Calculated properties

Q: What does DFT (r2SCAN) give for orthorhombic SrPdPtGa5 (Imm2, #44)?
A: The optical dielectric constant (real part, 633 nm) is -12 and the imaginary permittivity ε″ at 633 nm is 22.

Task: estimate the r²SCAN+rVV10 result for monoclinic TaS3.
Answer: optical dielectric constant (real part, 633 nm) 12 and imaginary permittivity ε″ at 633 nm 2.7

Task: estimate the DFT (r2SCAN) result for orthorhombic VB3 (Amm2, #38).
Answer: optical dielectric constant (real part, 633 nm) -0.96 and imaginary permittivity ε″ at 633 nm 18

Q: What does DFT (r2SCAN) give for orthorhombic WMo2Fe (Cmmm, #65)?
A: The optical dielectric constant (real part, 633 nm) is -2.1 and the imaginary permittivity ε″ at 633 nm is 29.

Q: What does DFT (r2SCAN) give for YbAuIn2 (Cmcm)?
A: The optical dielectric constant (real part, 633 nm) is -2.6 and the imaginary permittivity ε″ at 633 nm is 24.

Q: What does DFT (r2SCAN) give for SrPtGe (I41md)?
A: The optical dielectric constant (real part, 633 nm) is -4.0 and the imaginary permittivity ε″ at 633 nm is 10.

Q: What does r²SCAN+rVV10 give for monoclinic La6GeP2Se3 (C2/m, #12)?
A: The optical dielectric constant (real part, 633 nm) is 4.7 and the imaginary permittivity ε″ at 633 nm is 4.2.

Q: What does DFT (r2SCAN) give for Ca2Pt3Ga (R-3m)?
A: The optical dielectric constant (real part, 633 nm) is -9.0 and the imaginary permittivity ε″ at 633 nm is 20.

Task: estimate the DFT (r2SCAN) result for Co3Ir (P-6m2).
Answer: optical dielectric constant (real part, 633 nm) -12 and imaginary permittivity ε″ at 633 nm 41

Q: What does DFT (r2SCAN) give for YAu2Sb (I4/mmm)?
A: The optical dielectric constant (real part, 633 nm) is -7.6 and the imaginary permittivity ε″ at 633 nm is 23.

Q: What does DFT (r2SCAN) give for tetragonal La5Ag (P4/mmm, #123)?
A: The optical dielectric constant (real part, 633 nm) is -7.7 and the imaginary permittivity ε″ at 633 nm is 21.

Task: estimate the DFT (r2SCAN) result for orthorhombic LiCo5Al6 (Cmmm, #65).
Answer: optical dielectric constant (real part, 633 nm) -3.0 and imaginary permittivity ε″ at 633 nm 14

Task: estimate the DFT (r2SCAN) result for monoclinic MgInSn4 (P21/c, #14).
Answer: optical dielectric constant (real part, 633 nm) -35 and imaginary permittivity ε″ at 633 nm 24

Q: What does DFT (r2SCAN) give for tetragonal Ni4S (P-421c, #114)?
A: The optical dielectric constant (real part, 633 nm) is 5.2 and the imaginary permittivity ε″ at 633 nm is 19.

Q: What does DFT (r2SCAN) give for cubic RhAl2 (Fd-3m, #227)?
A: The optical dielectric constant (real part, 633 nm) is 3.7 and the imaginary permittivity ε″ at 633 nm is 26.

Q: What does DFT (r2SCAN) give for monoclinic Ir3Te4Se2 (C2/m, #12)?
A: The optical dielectric constant (real part, 633 nm) is 15 and the imaginary permittivity ε″ at 633 nm is 17.

Task: estimate the DFT (r2SCAN) result for orthorhombic Y2Ag5Al5 (Pmmm, #47).
Answer: optical dielectric constant (real part, 633 nm) 4.8 and imaginary permittivity ε″ at 633 nm 21

Task: estimate the DFT (r2SCAN) result for cubic TaNbMnFe (F-43m, #216).
Answer: optical dielectric constant (real part, 633 nm) 8.5 and imaginary permittivity ε″ at 633 nm 34

Q: What does DFT (r2SCAN) give for hexagonal ZrPdAl (P63/mmc, #194)?
A: The optical dielectric constant (real part, 633 nm) is -4.9 and the imaginary permittivity ε″ at 633 nm is 20.

Q: What does DFT (r2SCAN) give for cubic V6AuGe (Pm-3, #200)?
A: The optical dielectric constant (real part, 633 nm) is 1.5 and the imaginary permittivity ε″ at 633 nm is 31.

Task: estimate the DFT (r2SCAN) result for monoclinic ScTiW2C3 (Cm, #8).
Answer: optical dielectric constant (real part, 633 nm) 7.1 and imaginary permittivity ε″ at 633 nm 19

Task: estimate the DFT (r2SCAN) result for orthorhombic La2RhPd2 (Amm2, #38).
Answer: optical dielectric constant (real part, 633 nm) 3.1 and imaginary permittivity ε″ at 633 nm 17

Task: estimate the DFT (r2SCAN) result for orthorhombic Sc6Ru5Sn (Immm, #71).
Answer: optical dielectric constant (real part, 633 nm) 0.11 and imaginary permittivity ε″ at 633 nm 15

Task: estimate the r²SCAN+rVV10 result for Y3AlC3 (Pmma).
Answer: optical dielectric constant (real part, 633 nm) 3.0 and imaginary permittivity ε″ at 633 nm 11